Computed values

According to HSE, Al on C's site next to Mg on C's site in C [Fd-3m] (charge +1, spin 1, about C3v symmetry, nucleus: C with 4 C at 1.51 to 1.55 Å, 1.51 Å from the atom with the most spin, mean of 6 alike) has an isotropic HFCC for ¹³C of -5.20 MHz, a b(¹³C) (where A∥ = a + 2b) of 1.48 MHz, a spin-up minus spin-down electron count in the atom's Voronoi cell of 0.011 electrons, a s-orbital spin population in the atom's PAW sphere of -0.001 electrons and a net p-electron spin within the atom's projector augmented-wave sphere of 0.002 electrons.